First-principles data

At the r2SCAN+rVV10 level, CsAlP2O7 (P21/c) shows a density of 3.83 g/cm³, an energy above competing phases of -24 meV/atom and a cohesive energy of 5.62 eV/atom.
According to optB86b-vdW, moncheite (PtTe2) has a density of 9.96 g/cm³, an energy above competing phases of -73 meV/atom and a states at Fermi level of 0.46 per eV per atom. In experiments on it, the density is 10.16 g/cm³ (moncheite).
According to r2SCAN+rVV10, Th2Sb2AsS (P21/m) has a density of 8.77 g/cm³, an energy above competing phases of -16 meV/atom, a cohesive energy of 5.49 eV/atom and a states at Fermi level of 0.25 per eV per atom.
At the r²SCAN level, ZnSO4 (I-4) shows a density of 2.99 g/cm³, an energy above competing phases of 15 meV/atom and a cohesive energy of 4.18 eV/atom. In the lab, ZnSO4 (Pnma) shows a cohesive energy of 4.1267 eV per atom (atomisation enthalpy at 298 K). In the lab, ZnSO4 (zinkosite, Pnma) shows a density of 3.883 g/cm³ (298 K).
According to r²SCAN, Cr2Ti2CN3 (R-3m) has a density of 5.63 g/cm³, a cohesive energy of 5.95 eV/atom and a states at Fermi level of 0.177 per eV per atom.
According to GGA-PBE, LiRuIn2 (Fm-3m) has a density of 8.08 g/cm³, an energy above competing phases of 55 meV/atom, a cohesive energy of 3.39 eV/atom and a states at Fermi level of 0.52 per eV per atom.
At the r2SCAN+rVV10 level, BiSI (P4/nmm) shows a density of 6.23 g/cm³, an energy above competing phases of 149 meV/atom and a cohesive energy of 2.71 eV/atom. In the lab, BiSI (Pnma) shows a density of 6.87 g/cm³ (298 K, X-ray).
At the GGA-PBEsol level, YOsH3 (Cmcm) shows a density of 9.50 g/cm³ and a states at Fermi level of 0.20 per eV per atom.
At the DFT-LDA level, TaSeS (R3m) shows a density of 8.34 g/cm³ and a states at Fermi level of 0.85 per eV per atom.
At the r2SCAN+rVV10 level, ZrBe5 (P6/mmm) shows a density of 3.64 g/cm³, an energy above competing phases of -24 meV/atom, a cohesive energy of 4.50 eV/atom and a states at Fermi level of 0.27 per eV per atom. Experimentally, it has a density of 3.598 g/cm³ (X-ray density).
According to r²SCAN, SrPtSi (F-43m) has a density of 7.15 g/cm³, an energy above competing phases of 822 meV/atom, a cohesive energy of 4.32 eV/atom and a states at Fermi level of 1.30 per eV per atom.
According to r²SCAN, CaNiGa2 (Cmcm) has a density of 5.30 g/cm³, an energy above competing phases of 32 meV/atom, a cohesive energy of 3.61 eV/atom and a states at Fermi level of 0.48 per eV per atom.
According to r2SCAN+rVV10, cubic antiperovskite Ba3BiN has a density of 6.30 g/cm³, an energy above competing phases of 62 meV/atom and a cohesive energy of 3.83 eV/atom.
At the r2SCAN+rVV10 level, CaI2 (Pbcn) shows a density of 4.02 g/cm³, an energy above competing phases of 34 meV/atom and a cohesive energy of 3.52 eV/atom. In the lab, CaI2 (P-3m1) shows a density of 3956 kg/m³ (298 K) and a cohesive energy of 3.18 eV per atom (heats of formation).
At the r2SCAN+rVV10 level, Ba15SrTi16O48 (Imm2) shows a density of 5.99 g/cm³, an energy above competing phases of 2 meV/atom and a cohesive energy of 6.62 eV/atom.
At the r²SCAN level, WAl4 (Im-3m) shows a density of 4.74 g/cm³, an energy above competing phases of 216 meV/atom and a cohesive energy of 4.44 eV/atom. In the lab, WAl4 (Cm) shows a density of 6.04 g/cm³ (X-ray).
At the r2SCAN+D4 level, SbS3F5 (P1) shows a density of 3.09 g/cm³.
According to GGA-PBEsol, CsCd2As2 (I4/mmm) has a density of 6.09 g/cm³ and a states at Fermi level of 0.48 per eV per atom.
According to r²SCAN, Sn4SbSe3 (Pm-3m) has a density of 6.28 g/cm³, a cohesive energy of 3.17 eV/atom and a states at Fermi level of 0.447 per eV per atom.
According to r²SCAN, NaScCu2P2 (P-3m1) has a density of 4.22 g/cm³, an energy above competing phases of -10 meV/atom, a cohesive energy of 4.06 eV/atom and a states at Fermi level of 0.13 per eV per atom.
At the r2SCAN+rVV10 level, La2NiIrC4 (Pmm2) shows a density of 8.32 g/cm³, an energy above competing phases of 3 meV/atom, a cohesive energy of 6.86 eV/atom and a states at Fermi level of 0.28 per eV per atom.
According to r2SCAN+U, KBaCo2O4 (I-4) has a density of 4.96 g/cm³ and an energy above competing phases of 36 meV/atom.
At the r2SCAN+rVV10 level, Mg3Al6Pb2C5 (P-3m1) shows a density of 5.10 g/cm³, an energy above competing phases of 36 meV/atom, a cohesive energy of 4.70 eV/atom and a states at Fermi level of 0.09 per eV per atom.
At the r²SCAN level, NaCa3Rh3H12 (R-3m) shows a density of 3.35 g/cm³, an energy above competing phases of 857 meV/atom, a cohesive energy of 2.48 eV/atom and a states at Fermi level of 0.24 per eV per atom.
According to r²SCAN, Na2CdPb (F-43m) has a density of 6.07 g/cm³, an energy above competing phases of 7 meV/atom, a cohesive energy of 1.74 eV/atom and a states at Fermi level of 0.10 per eV per atom.
According to GGA-PBEsol, BiCuO2 (P2/c) has a density of 7.19 g/cm³.
According to DFT-LDA, Y2CdH2 (I4/mmm) has a density of 5.99 g/cm³ and a states at Fermi level of 0.37 per eV per atom.
According to r2SCAN+rVV10, AgAuS (Fd-3m) has a density of 7.53 g/cm³ and a cohesive energy of 3.37 eV/atom. In experiments on AgAuS (petrovskaite), the density is 9.44 g/cm³ (X-ray density).
At the r²SCAN level, FrTaB2O6 (Pmn21) shows a density of 5.86 g/cm³ and an energy above competing phases of -15 meV/atom.
According to r2SCAN+rVV10, B2 VRu (Pm-3m) (ISPIN = 1) has a density of 9.55 g/cm³, a cohesive energy of 6.09 eV/atom and a states at Fermi level of 1.47 per eV per atom.
According to r²SCAN, Y2PdH2 (I4/mmm) has a density of 6.10 g/cm³, a cohesive energy of 4.21 eV/atom and a states at Fermi level of 0.395 per eV per atom.
According to GGA-PBEsol, YPt4Ge12 (Im-3) has a density of 9.10 g/cm³ and a states at Fermi level of 0.51 per eV per atom.